Computed values

When Si4C3Ge (Amm2) (-1% uniaxial strain along [001]) is calculated with DFT (r2SCAN), the DOS within ~0.2 eV of EF is 0.091 states/eV per atom, the energy relative to the unstrained structure is 1.041 meV per atom and the tension-positive uniaxial stress is -2.552 GPa. We ran GFN1-xTB (tight binding) on Ga6P5As (Cm) (remark: without LO-TO splitting) and found that its highest-frequency Γ mode without LO–TO splitting is 333 1/cm.